Simulation summary

Task: estimate the r2SCAN+rVV10 result for a Hf atom (bonded to 4 Cl, and to N of the surface) of intact adsorbed HfCl4 on amorphous Si$_{3}$N$_{4}$ slab with 4.3 F/nm² and 4.3 NH/nm² on its surface (coverage 0.86 per nm²) (remark: one small patch, and a learned potential made the glass; the surface is metastable, as it has a lower form).
Answer: minimum Hf–Cl bond length 2.32 Å, length of the longest hafnium–chlorine bond 2.35 Å, Hf(adsorbate)-N(surface) bond distance 2.38 Å and height above the topmost non-hydrogen atom of the adsorbate-free surface 1.5 Å